gaseous TeOF4, name: tetrafluorooxotellurium; binary-encounter-Bethe (BEB) theory on G0W0 levels//ωB97X-D3(BJ) (remark: not checked against measurements); total electron-impact ionization cross section at 15 eV: 0.155 Å²; total electron-impact ionization cross section at 20 eV: 1.29 Å²; total electron-impact ionization cross section at 30 eV: 4.15 Å²; total electron-impact ionization cross section at 50 eV: 7.34 Å²; total electron-impact ionization cross section at 70 eV: 8.69 Å²; total electron-impact ionization cross section at 100 eV: 9.29 Å²
gaseous RuF5, name: ruthenium pentafluoride; binary-encounter-Bethe (BEB) theory on Hartree-Fock orbitals with an ωB97M-V threshold (remark: not checked against measurements; its ionization threshold is unsure); total electron-impact ionization cross section at 15 eV: 0.0315 Å²; total electron-impact ionization cross section at 20 eV: 0.391 Å²